Simulation summary

ordered PbS0.5Se0.5 (space group R-3m), +1% biaxial strain parallel to (11-20)
functional: PET-OMAD-S (machine-learned potential)
energy relative to the unstrained structure: 1.466 meV/atom
mean biaxial stress (tension positive): 0.841 GPa

aluminum selenide (Al2Se3) (space group R3), +1.5% biaxial strain parallel to (0001)
functional: SevenNet-0 (machine-learned potential)
energy relative to the unstrained structure: 2.125 meV/atom
mean biaxial stress (tension positive): 0.852 GPa

Ni7AuIn4 (space group P2/m), +4.5% shear strain between [100] and [010]
functional: SevenNet-l3i5 (machine-learned potential)
energy relative to the unstrained structure: 1.438 meV/atom
shear stress: 0.714 GPa

GeSiO4 (space group P21), -2.4% biaxial strain in the (100) plane
functional: PET-OMat-S (machine-learned potential)
energy relative to the unstrained structure: 2.810 meV/atom
mean biaxial stress (tension positive): -1.230 GPa

In2GaAlSb4 (space group P-4m2), +2% uniaxial strain along [001]
functional: GGA-PBEsol
energy relative to the unstrained structure: 1.763 meV/atom
uniaxial stress (tension positive): 0.901 GPa

indium aluminum gallium antimonide (InAlGa3Sb5) (space group Pm), +3% strain along the [001] axis, no transverse cell relaxation
functional: GGA-PBEsol
energy relative to the unstrained structure: 7.602 meV/atom
uniaxial stress (tension positive): 2.726 GPa

nickel gallium selenide (NiGa2Se4) (space group I-42m), ε_biax = +1% in the (001) plane, all other strains zero
functional: SevenNet-0 (machine-learned potential)
energy relative to the unstrained structure: 1.157 meV/atom
mean biaxial stress (tension positive): 0.758 GPa

CoTiO2Br2, freestanding sheet, uniaxial strain ε_yy = -1%, y in-plane and ⊥ shortest lattice vector
functional: SevenNet-l3i5 (machine-learned potential)
energy relative to the unstrained structure: 0.809 meV/atom
uniaxial stress (tension positive): -1.183 N/m

Ge2Sb2Te5 (space group Cm), -3% biaxial strain in the (001) plane
functional: MACE-MPA-0 (machine-learned potential)
energy relative to the unstrained structure: 13.24 meV/atom
mean biaxial stress (tension positive): -2.244 GPa

antimony(III) telluride (Sb2Te3), freestanding sheet, uniaxial strain ε_xx = -0.8%, x ∥ shortest lattice vector
functional: GGA-PBE
energy relative to the unstrained structure: 0.379 meV/atom
uniaxial stress (tension positive): -0.454 N/m

SnSSe (space group C2/m), under uniaxial strain of -0.75% in the [010] direction
functional: PBE+D3(BJ)
energy relative to the unstrained structure: 0.436 meV/atom
uniaxial stress (tension positive): -0.762 GPa

CdAlGaS4 (space group P2), +1% uniaxial strain along [100]
functional: SevenNet-0 (machine-learned potential)
energy relative to the unstrained structure: 0.247 meV/atom
uniaxial stress (tension positive): 0.342 GPa

Nb7Co6 (space group R-3m), +1% biaxial strain in the (0001) plane
functional: PET-MAD-S 1.6 (machine-learned potential)
energy relative to the unstrained structure: 2.867 meV/atom
mean biaxial stress (tension positive): 3.196 GPa

strontium hafnium titanium oxide (Sr2HfTiO6) (space group P4mm), +1.5% biaxial strain parallel to (001)
functional: MACE-MPA-0+D3(BJ) (machine-learned potential)
energy relative to the unstrained structure: 6.221 meV/atom
mean biaxial stress (tension positive): 4.959 GPa

Co2NiSi6 (space group I4/mmm), +1.6% biaxial strain in the (110) plane
functional: GFN1-xTB (tight binding)
energy relative to the unstrained structure: 3.092 meV/atom
mean biaxial stress (tension positive): 2.071 GPa

In3Ga2PAs4 (space group Imm2), sheared by +2.25% between the [001] and [010] axes
functional: GGA-PBE
energy relative to the unstrained structure: 1.630 meV/atom
shear stress: 0.871 GPa

barium strontium tin oxide (Ba2SrSn3O9) (space group P4/mmm), +3% biaxial strain parallel to (001)
functional: PET-MAD-S 1.6+D3(BJ) (machine-learned potential)
energy relative to the unstrained structure: 24.44 meV/atom
mean biaxial stress (tension positive): 8.881 GPa

Hg5Se4Te (space group I-4m2), -3% uniaxial strain along [001]
functional: GGA-PBEsol
energy relative to the unstrained structure: 1.704 meV/atom
uniaxial stress (tension positive): -0.583 GPa

ordered GaP0.75Sb0.25 (space group Amm2), under uniaxial strain of +0.5% in the [100] direction
functional: GGA-PBE
energy relative to the unstrained structure: 0.167 meV/atom
uniaxial stress (tension positive): 0.542 GPa

ordered GaSe0.75S0.25, freestanding sheet, -0.5% in-plane biaxial strain
functional: PET-OMat-S (machine-learned potential)
energy relative to the unstrained structure: 0.436 meV/atom
average in-plane stress σ_2D (+ tensile, − compressive): -0.457 N/m

niobium phosphide (NbP) (space group I4_1md), -2% biaxial strain parallel to (001)
functional: r²SCAN
energy relative to the unstrained structure: 15.51 meV/atom
mean biaxial stress (tension positive): -7.783 GPa

SbNbC2, sheet, +2.4% uniaxial strain in its plane, at right angles to a shortest lattice vector
functional: SevenNet-0 (machine-learned potential)
energy relative to the unstrained structure: 3.073 meV/atom
uniaxial stress (tension positive): 1.573 N/m

InH2F (space group P4/mmm), under uniaxial strain of -0.75% in the [001] direction
functional: PET-OMat-S (machine-learned potential)
energy relative to the unstrained structure: 0.577 meV/atom
uniaxial stress (tension positive): -1.630 GPa

ordered HgS0.5Te0.5 (space group P-4m2), under uniaxial strain of +1.5% in the [001] direction
functional: GGA-PBEsol
energy relative to the unstrained structure: 0.475 meV/atom
uniaxial stress (tension positive): 0.366 GPa

hafnium cobalt nickel silicide (HfCoNiSi2) (space group I-4m2), -1.2% biaxial strain parallel to (001)
functional: PET-OMat-S (machine-learned potential)
energy relative to the unstrained structure: 2.859 meV/atom
mean biaxial stress (tension positive): -2.877 GPa

orthorhombic barium hydride, under uniaxial strain of +1.2% in the [100] direction
functional: optB88-vdW
energy relative to the unstrained structure: 0.352 meV/atom
uniaxial stress (tension positive): 0.512 GPa

ruthenium nickel silicide (RuNiSi2) (space group P2_1), -2% biaxial strain parallel to (001)
functional: MACE-MPA-0 (machine-learned potential)
energy relative to the unstrained structure: 9.777 meV/atom
mean biaxial stress (tension positive): -6.648 GPa

ordered Ge0.75Si0.25 (space group P-6m2), under uniaxial strain of +3% in the [0001] direction
functional: GGA-PBEsol
energy relative to the unstrained structure: 8.929 meV/atom
uniaxial stress (tension positive): 4.238 GPa

LaScHf2O7 (space group C2), -0.8% uniaxial strain along [010]
functional: CHGNet 0.3.0 (machine-learned potential)
energy relative to the unstrained structure: 0.166 meV/atom
uniaxial stress (tension positive): -0.401 GPa

ordered Si0.5Ge0.5 (space group Pmna), sheared by +4.5% between the [100] and [010] axes
functional: GFN1-xTB (tight binding)
energy relative to the unstrained structure: 4.474 meV/atom
shear stress: 1.369 GPa

cubic perovskite potassium niobate, +0.75% biaxial strain parallel to (001)
functional: GGA-PBEsol
energy relative to the unstrained structure: 2.019 meV/atom
mean biaxial stress (tension positive): 3.361 GPa

ordered AlAs0.5Sb0.5 (space group P-4m2), ε_biax = +2% in the (001) plane, all other strains zero
functional: MACE-MPA-0 (machine-learned potential)
energy relative to the unstrained structure: 8.085 meV/atom
mean biaxial stress (tension positive): 2.343 GPa